Simulation summary

Calculations on MgNi$_3$Si$_6$ [R-3m, rhombohedral] with DFT-r2SCAN yield a G of 70.3 GPa, a Young's modulus (Y) of 179 GPa, a Poisson's ratio σ of 0.27, a density of 4.33 g/cc, a bulk modulus of 130 GPa and a universal elastic anisotropy (A$_U$) of 0.35.

Calculations on V$_5$S$_4$ [I4/m, tetragonal] with DFT-r2SCAN yield an imaginary dielectric function ε$_2$ (interband only) at 0.5 eV of 27, an imaginary dielectric function ε$_2$ (interband only) at 0.75 eV of 29, an imaginary dielectric function ε$_2$ (interband only) at 1 eV of 24, an imaginary dielectric function ε$_2$ (interband only) at 1.25 eV of 27, an imaginary dielectric function ε$_2$ (interband only) at 1.5 eV of 25 and an imaginary dielectric function ε$_2$ (interband only) at 2 eV of 18.

Calculations on ordered Ba$_{0.5}$Sr$_{0.5}$F [R-3m, rhombohedral] with DFT-r2SCAN yield a R(450 nm) of 20 %, a R(550 nm) of 28 %, a R(633 nm) of 36 % and a R(650 nm) of 37 %.

With DFT-r2SCAN, we obtain for Mn$_3$Si$_2$Se$_6$ [P-31c, trigonal] an E$_{hull}$ of 9 meV atom⁻¹, a cohesion energy of 3.83 eV atom⁻¹ and a density of 4.67 g/cc.

Calculations on Ag$_3$ScF$_7$ [Cm, monoclinic] with DFT-r2SCAN yield a mean atoms-in-molecules (AIM) charge on Ag of 0.98 e, a mean atoms-in-molecules (AIM) charge on Sc of 2.25 e and a mean atoms-in-molecules (AIM) charge on F of -0.74 e.

Calculations on Hf$_3$MnB$_7$ [Cmcm, orthorhombic] with DFT-r2SCAN yield a total DOS at the Fermi energy calculated with SOC of 0.20 per eV per atom and a cohesive energy E$_c$ including the spin-orbit interaction of 6.75 eV atom⁻¹.

With DFT-r2SCAN, we obtain for Ba$_3$In$_9$Bi$_2$ [Immm, orthorhombic] a n(Bi 6s) per atom summed over filled states of 1.8, a barycentre of the filled part of the Bi 6s band referenced to the Fermi energy of -10.75 eV, a n(Bi 6p) per atom summed over filled states of 3.4 and a barycentre of the filled part of the Bi 6p band referenced to the Fermi energy of -2.62 eV.

With r2SCAN+U shifted to the HSE06 gap, we obtain for BaCrF$_4$ [I4/mcm, tetragonal] a long-wavelength limit of the optical refractive index n$_∞$ of 1.51, an electronic part of the relative permittivity (ε$_{el}$) of 2.29, a real refractive index (589 nm) of 1.52, a Δn(λ → ∞) of 0.008, a birefringence (λ = 589 nm) of 0.010 and an Abbe number of 70.

With r2SCAN+rVV10, we obtain for SrGa2UCl8 [P2/m] a mean atoms-in-molecules (AIM) charge on Sr of 1.65 e, a mean atoms-in-molecules (AIM) charge on Ga of 0.77 e, a mean atoms-in-molecules (AIM) charge on U of 2.39 e and a mean atoms-in-molecules (AIM) charge on Cl of -0.70 e.

With DFT-r2SCAN, we obtain for Sr$_3$Ca$_4$Sn$_3$N$_2$ [Cmmm, orthorhombic] an unscreened free-electron (Drude) plasma energy of 1.96 eV, a minimum unscreened ħω_p over polarizations of 0.52 eV, an energy of the lowest plasmon mode of 7.44 eV, a solar energy absorption of an opaque layer of 62 %, a visible light transmittance of a 10 nm film of 40 % and a hyperbolic spectral bandwidth Δ(ħω) of 0.01 eV.

With DFT-r2SCAN, we obtain for HfAuZn$_2$ [F-43m, cubic] an imaginary dielectric function ε$_2$ (interband only) at 3 eV of 15 and an imaginary dielectric function ε$_2$ (interband only) at 5 eV of 8.8.

With DFT-r2SCAN, we obtain for Ca4Ti3O10 [I4/mmm] an energy separation between the two highest valence bands of 0.00 eV.